First-principles data

formula  space group  case  theory  calculated band gap [eV]
Sc6MnGa5  Immm  (001) surface, 13.9 Å film  DFT-HSE06  0.00
Pb3SeTe2  Pmmn  (100) surface, 6.7 Å film  DFT (LDA)  0.00
rock-salt plutonium telluride(110) surface  -  d_slab = 4.3 Å  DFT-r2SCAN  0.00
monoclinic Zr2Ti3RuN6(010) surface  C2/m  d_slab = 4.6 Å  DFT-HSE06  0.00
tetragonal LaPd4Sn2  P42/mnm  -  DFT-HSE06  0.00
BaSr2Au6  -  (10-10)-oriented film, approximately 7 Å in thickness, {11-20}-oriented in the parent hexagonal frame, silver in place of the outermost gold  DFT-HSE06  0.00
orthorhombic HgZnTe2  Pna21  -  rMS-RPBEl  0.26
hexagonal KLaCdF6  P-6  -  DFT-HSE06  7.13
monoclinic MgZnC2N4  P2/m  -  DFT-HSE06  3.43
orthorhombic HfZrNb3MoN6  Amm2  -  HSE03  0.00
tetragonal Rb2HgO2  I4/mmm  -  PBEsol+D3(BJ)  2.15
trigonal Ca2OCl2  P-3m1  -  rev-vdW-DF2  4.17